Computed values

r2SCAN+rVV10 predicts that rhombohedral NpHgRb$_{2}$Cl$_{6}$ (R-3) has a formation energy of -2.01 eV per atom.

r2SCAN predicts that tetragonal Zn$_{2}$Au$_{9}$Sr (I4$_{1}$/amd) has a formation energy of -0.32 eV per atom.

r2SCAN predicts that orthorhombic CdIrLa (Cmcm) has a formation energy of -0.59 eV per atom.

r2SCAN+U+rVV10 gives TlAgCrCl6 (C2) a formation energy of -1.02 eV per atom.